Computed values

crystal  system  functional  remark  result
bare Mo(110)  C atom (bonded to H, 2 C and Hf, and to Mo of the surface) of intact adsorbed HfCp(NMe2)3, coverage 0.89 per nm²  RPBE ΔSCF on r²SCAN+rVV10 geometries  not checked against measurements; partly dissociated, with a bond stretched by over 18%  core-level C 1s binding-energy shift (relative to C bonded to H, 2 C and Hf in gaseous HfCp(NMe2)3, after adding the adsorbate-free surface's work function) -1.37 eV
CoSi2(111) without adsorbates, its outer trilayer consisting of one Co plane between two Si planes  C atom (bonded to 3 H and N; one of 8 alike) of intact adsorbed Ti(NMe2)4, adsorbed at a surface density of 0.91 × 10¹⁴ per cm²  r²SCAN ΔSCF on r²SCAN+rVV10 geometries  not checked against measurements  core-level C 1s binding-energy shift (relative to C bonded to 3 H and N in gaseous Ti(NMe2)4, a mean over 8 such atoms, after adding the adsorbate-free surface's work function) -0.16 eV; initial-state part of the C 1s shift (relative to C bonded to 3 H and N in gaseous Ti(NMe2)4, a mean over 8 such atoms, after adding the adsorbate-free surface's work function) 1.91 eV; final-state (screening) part of the C 1s shift (relative to C bonded to 3 H and N in gaseous Ti(NMe2)4, a mean over 8 such atoms, after adding the adsorbate-free surface's work function) -2.07 eV
uncovered, distorted (100) face of TaN in its cubic phase  C atom (bonded to 3 H and N; one of 6 alike) of intact adsorbed SiH(NMe2)3, adsorbed at a surface density of 0.65 × 10¹⁴ per cm²  r²SCAN ΔSCF on r²SCAN+rVV10 geometries  not checked against measurements; the thin slab distorts; the surface is metastable, as it has a lower form; the slab is probably too thin, so it may be 0.4 eV off; the hole is probably overscreened in this small cell; a charge-transfer final state, so the main line may lie higher  work-function-corrected C 1s BE shift (adsorbate-free surface Φ added) relative to C coordinated to 3 H and one N in tris(dimethylamino)silane (TDMAS) vapor -0.68 eV; final-state (screening) part of the C 1s shift (relative to C bonded to 3 H and N in gaseous SiH(NMe2)3, after adding the adsorbate-free surface's work function) -1.41 eV
pristine (001) facet of m-HfO2  C atom (in C4H10AlO; bonded to H, O and 2 C) of reacted AlMe2(OiPr) (split into C4H10AlO (on Hf and O) and CH3 (on Hf)), adsorbed at a surface density of 0.95 × 10¹⁴ per cm²  HSE06 ΔSCF on r²SCAN+rVV10 geometries  not checked against measurements; the surface is metastable, as it has a lower form; other products may be lower  EB(C 1s) − EB(C 1s of C bonded to H, O and 2 C in gaseous AlMe2(OiPr)) 0.10 eV